W/o-Hf₀.₅Zr₀.₅O₂/W stack in short circuit ((001)-oriented Pca2_1 film, (110)-oriented metal), 8 cation planes thick, ordered alloy, bcc W strained to fit the film, abrupt single-domain model, polarization counted from cubic fluorite, with Ti in place of the metal of the electrode's first plane at its top interface, polarized away from the top interface, at the interface that the polarization points away from; r2SCAN+rVV10 (remark: not checked against measurements); areal density of contacts from the film's Hf to the electrode's Ti 12.6 per nm²; shortest length of contacts from the film's Hf to the electrode's Ti 2.99 Å; mean length of contacts from the film's Hf to the electrode's Ti 3.42 Å